Calculated properties

## AgCu8Au9 (C2/m), near configuration
EAM (force field) results
interaction energy of the pair (negative for attraction): 0.033 eV

## CdAl5Co6Si3 (C2/m), near configuration
MACE-MPA-0 (machine-learned potential) results
interaction energy of the pair (negative for attraction): -0.207 eV

## Co2S25 (P1), large pair separation
HSE06 results
remark: doubtful: it includes the strain energy of another functional's geometry
interaction energy of the pair (negative for attraction): -1.102 eV

## Te3Se8IO3 (P1), middle pair
LDA results
remark: doubtful: it includes the strain energy of another functional's geometry
interaction energy of the pair (negative for attraction): -0.537 eV

## Co4Mo4VTi7 (Fd-3m), large pair separation
PET-OMAD-S (machine-learned potential) results
interaction energy of the pair (negative for attraction): 0.142 eV

## Au18Pt2Pd13 (C2), large pair separation
MACE-MPA-0 (machine-learned potential) results
interaction energy of the pair (negative for attraction): 0.070 eV

## Al4Sc4SO11 (P1), dopant pair: middle
vdW-DF2 results
remark: doubtful: it includes the strain energy of another functional's geometry
interaction energy of the pair (negative for attraction): -0.585 eV

## Pt3K6Ge2C16N18 (C2/m), dopant pair: middle
r2SCAN results
interaction energy of the pair (negative for attraction): -2.919 eV

## Al2In5CdSb8 (C2), near configuration
PET-MAD-S 1.6 (machine-learned potential) results
interaction energy of the pair (negative for attraction): 0.200 eV

## Sn7LiRh4 (Imma), large pair separation
r2SCAN results
remark: doubtful: the cell, or its vacuum, may be too small for this result
interaction energy of the pair (negative for attraction): 0.137 eV

## ordered Hf4.5Zr6.5TaN12 (P31m), dopant pair: middle
HSE06 results
remark: doubtful: it includes the strain energy of another functional's geometry
interaction energy of the pair (negative for attraction): -0.006 eV

## Ru7SSi8 (P1), middle pair
HSE06 results
remark: doubtful: it includes the strain energy of another functional's geometry
interaction energy of the pair (negative for attraction): -1.236 eV

## In12Ga3Si2N13 (P1), close pair
HSE06 results
remark: doubtful: it includes the strain energy of another functional's geometry
interaction energy of the pair (negative for attraction): -3.298 eV

## Cs4Tl2Rh2BrCl11 (Pm), middle pair
TM results
interaction energy of the pair (negative for attraction): 0.000 eV

## ScY7Si8 (Pmm2), dopant pair: middle
HSE06 results
remark: doubtful: it includes the strain energy of another functional's geometry
interaction energy of the pair (negative for attraction): -0.043 eV

## Pt7CuBa4 (P2/m), large pair separation
GAM results
remark: doubtful: it includes the strain energy of another functional's geometry
interaction energy of the pair (negative for attraction): -0.016 eV

## PdNb5Se8 (Pm), dopant pair: middle
PET-OMat-S (machine-learned potential) results
interaction energy of the pair (negative for attraction): 0.054 eV

## Sn16Ga2Ag9 (I4mm), dopant pair: middle
r2SCAN+SOC results
remark: doubtful: it includes the strain energy of another functional's geometry
interaction energy of the pair (negative for attraction): 0.014 eV

## NiIn7Se8 (Cm), dopant pair: middle
HSE06 results
remark: doubtful: it includes the strain energy of another functional's geometry
interaction energy of the pair (negative for attraction): -0.582 eV

## Cu4Pd11AgB2 (P4/mmm), dopant pair: middle
PET-MAD-S 1.6 (machine-learned potential) results
interaction energy of the pair (negative for attraction): 0.156 eV

## SnCd6Si5P9As3 (P1), dopant pair: middle
HISS results
remark: doubtful: it includes the strain energy of another functional's geometry
interaction energy of the pair (negative for attraction): -0.077 eV

## Th9Li18As16Se2 (C2/m), dopant pair: middle
r2SCAN results
remark: doubtful
interaction energy of the pair (negative for attraction): 0.093 eV

## Mo3ScCo8 (P1), close pair
MACE-MPA-0 (machine-learned potential) results
interaction energy of the pair (negative for attraction): 0.074 eV

## Ga12K11CsH12 (C2/m), near configuration
r2SCAN results
interaction energy of the pair (negative for attraction): -0.011 eV

## Mg6PSe5 (Cm), near configuration
PET-OMat-S (machine-learned potential) results
interaction energy of the pair (negative for attraction): -0.542 eV

## Ga2Al22Hf9Sc3 (P1), large pair separation
SevenNet-l3i5 (machine-learned potential) results
remark: doubtful: the cells may differ in a second way, such as a distortion that only some of them made, so their differences needn't come from the stated change
interaction energy of the pair (negative for attraction): -0.050 eV

## Zn6Cd3Se3AsTe5 (Cm), dopant pair: middle
PBEsol+D3(BJ) results
remark: doubtful: it includes the strain energy of another functional's geometry
interaction energy of the pair (negative for attraction): -0.015 eV

## Pd6Y2PS7 (I222), dopant pair: middle
OFR2 results
remark: doubtful: it includes the strain energy of another functional's geometry
interaction energy of the pair (negative for attraction): 0.086 eV

## Sc4ZnPt7 (C2), far pair
rev-vdW-DF2 results
remark: doubtful: it includes the strain energy of another functional's geometry
interaction energy of the pair (negative for attraction): 0.217 eV

## HfSc8Ge3N3 (P1), close pair
r2SCAN results
remark: doubtful: the reference from which the result counts may be unsound
interaction energy of the pair (negative for attraction): 0.249 eV

## ordered Mg1.75Cd0.25Rh (Imma), large pair separation
PET-OMAD-S (machine-learned potential) results
interaction energy of the pair (negative for attraction): 0.018 eV

## SnCuY3SeS6 (P1), near configuration
OFR2 results
remark: doubtful: it includes the strain energy of another functional's geometry
interaction energy of the pair (negative for attraction): -0.160 eV